Simulation summary

cubic PtOsMo6 (Pm-3, no. 200)
functional: r2SCAN
volume: 15 Å³ per atom

monoclinic PdRb6H2 (C2/m, no. 12)
functional: r2SCAN+rVV10
volume: 55 Å³ per atom

cubic ZnCuZr2 (Fm-3m, no. 225)
functional: r2SCAN
volume: 18 Å³ per atom

tetragonal Mg2SeS (P-4m2, no. 115)
functional: HSEsol
volume: 24 Å³ per atom

monoclinic PtOsRe8 (Pm, no. 6)
functional: r2SCAN
volume: 15 Å³ per atom

BaNb6S8 (P-6)
functional: PBEsol
volume: 18 Å³ per atom

KNaNb2Se4 (P-3m1)
functional: r2SCAN+rVV10
volume: 21 Å³ per atom

rhombohedral SnTiO3 (R3m, no. 160)
functional: r2SCAN
volume: 13 Å³ per atom